Computed values

Q: What does r2SCAN on r2SCAN+rVV10 geometries give for a free-standing (100) film of 6 cation layers cut from polar orthorhombic (Pca21) HfO2 (polar axis c, 1×2 cell, bare, doped with 1 Ta for Hf and 1 N for O per 51 Å² cell, dopants in the second cation layer) (remark: the same calculation in r2SCAN+rVV10 missed its lab check; the doped film is only metastable; the doped film is only metastable with the dopants in the middle)?
A: The ΔE_seg from the slab center, negative if favorable is -0.183 eV per Ta.